compound & symmetry & system & method & remark & highest-frequency Γ mode without LO–TO splitting [cm^-1] \\
\hline
alpha-SnS & - & ε = -2.25% along [010], all other strain components zero & HSE06 & without LO-TO splitting & 297 \\
trigonal ordered SnS$_{0.5}$Se$_{1.25}$Te$_{0.25}$ & P3m1, #156 & - & r²SCAN+rVV10 & without LO-TO splitting & 313 \\
AlTe & P-3m1 & - & LDA & without LO-TO splitting & 437 \\
tetragonal Ba$_{2}$F$_{2}$ClBr & P4mm, #99 & - & PBEsol & without LO-TO splitting & 274 \\
monoclinic Cu$_{2}$CdPbS$_{2}$Se$_{2}$ & C2, #5 & +3.6% shear, axes [010] and [100] & PBEsol & without LO-TO splitting & 288 \\
rhombohedral In$_{7}$PAs$_{6}$ & R3m, #160 & +1% axial strain in the [11$\bar{2}$0] direction & PBEsol & without LO-TO splitting & 308 \\
tetragonal NbAu$_{4}$ & I4/m, #87 & - & HSE06 & without LO-TO splitting & 164 \\
Cu3AsSe4 & P-43m & at 0.5 GPa & r2SCAN & without LO-TO splitting & 216 \\
monoclinic PtNiSe$_{4}$ & C2/m, #12 & - & r²SCAN+D3(BJ) & without LO-TO splitting & 270 \\
rhombohedral GeBi$_{2}$Se$_{4}$ & R$\bar{3}$m, #166 & under 1.5 GPa pressure & r²SCAN+rVV10 & without LO-TO splitting & 193 \\
tetragonal Fr$_{2}$MoOBr$_{5}$ & I4mm, #107 & - & HSE06 & without LO-TO splitting & 1022 \\
triclinic CuAg$_{3}$Si$_{2}$Se$_{6}$ & P1, #1 & under 1.5 GPa pressure & PBEsol & without LO-TO splitting & 452 \\
trigonal SrLaAg$_{2}$Ga$_{2}$ & P$\bar{3}$m1, #164 & +1.2% axial strain in the [11$\bar{2}$0] direction & PBEsol & without LO-TO splitting & 162 \\
tetragonal MoPt$_{3}$Al$_{2}$ & P4/mmm, #123 & - & PET-OMat-S (machine-learned potential) & without LO-TO splitting & 324 \\
tetragonal TiNbSi & P4/nmm, #129 & - & HSE06 & without LO-TO splitting & 397 \\
trigonal LiScSTe & P3m1, #156 & constrained to the LiLuSTe lattice & r2SCAN & without LO-TO splitting & 352 \\